| Formula | Symmetry | Functional | Formation energy [eV per atom] |
|---|---|---|---|
| Sr4Sb2O9 | P2_1/c, no. 14 | r2SCAN | -2.5 |
| Si4C3NF | Pnma | r2SCAN | -0.9 |
| TiSbO2(CO3) | P2_1/m, no. 11 | r2SCAN+U+rVV10 | -2.0 |
| WBi | P-4m2 | r2SCAN+rVV10 | 0.1 |
| ThCr2Ge2 | I4/mmm | PBEsol | -0.4 |
| In2WO3 | Pmmm, no. 47 | r2SCAN | -1.4 |
| LaCoHf2N4 | Cmcm, no. 63 | r2SCAN | -1.5 |
| ScCrF5 | Imma | r2SCAN+U | -3.5 |
| RhBi3 | Im-3 | r2SCAN+rVV10 | -0.2 |
| CrVTe4 | Pnma, no. 62 | r2SCAN+rVV10 | -0.4 |
| TaW2N5 | Pc, no. 7 | r2SCAN | -0.7 |
| Au2IrWSe6 | C2/m, no. 12 | r2SCAN+rVV10 | -0.2 |